Computed values

FeB2 (P6/mmm), in the TaB2 lattice | BLYP | net magnetic moment μ 1.04 μ_B/atom
MgHgGe2P4 (I-4), -2.4% uniaxial strain along [001] | DFT (PBEsol) | E_onset (α = 10 μm⁻¹) 1.784 eV | reflectivity R(λ = 589 nm) 44.36 % | n at 589 nm 4.599 | imaginary refractive index (589 nm) 1.310 | n at 193 nm 1.419 | imaginary refractive index (193 nm) 2.347